Computed values

* stannous fluoride (P4_2/mnm, No. 136): r2SCAN density 4.56 g/cm³, energy above competing phases 190 meV/atom, cohesive energy 3.88 eV/atom [measured: SnF2 (C2/c): cohesive energy 3.81 eV per atom (heats of formation); SnF2 (monoclinic, C2/c): density 4.87 g/cm³ (single crystal)]